With r²SCAN+D3(BJ), we obtain for a 2D slab of BiSbSTe2 (#160) (1 layer) (remark: doubtful) an IP of 6.21 eV. With DFT (PBE), we obtain for the (010) face of MgZnO2 (#12) (4.6 Å film) an IP of 4.50 eV. With DFT-LDA, we obtain for the (001) surface of YNbO4 (P2/c) (5.3 Å film) an IP of 7.43 eV. With DFT (PBEsol), we obtain for the (110) face of BC2N (#17) (5.1 Å film) an IP of 5.68 eV.